First-principles data

- trigonal Pt2NiAuAl6 (space group #156): r2SCAN+rVV10 density of states N(E) averaged over approximately EF ± 0.2 eV 0.183 states/eV per atom
- C13H10N4S5 (space group C2): r2SCAN+D3(BJ) mass density 1.617 g/cc, average nearest-neighbor distance ⟨dNN⟩ 1.233 Å, lattice constant a 21.54 Å, cell length b 5.523 Å, c 6.919 Å, conventional unit cell angle β 107.4 deg
- rhombohedral Al6O (space group #166): r2SCAN mean atomic volume 21.5 A^3/atom
- cubic NiRhTe (space group #216): HSE06 (remark: doubtful: it includes the strain energy of another functional's geometry) ΔEf -0.12 eV per atom